We ran r2SCAN with HSE06's shift on a-Hf–Si–Nb–O (16.4 at.% Hf, 8.7 at.% Si, 7.1 at.% Nb and 67.8 at.% O) (remark: a learned potential made the glass) and found that its calculated optical band gap (Tauc) is 4.451 eV and its optical constant n at 633 nm is 1.954.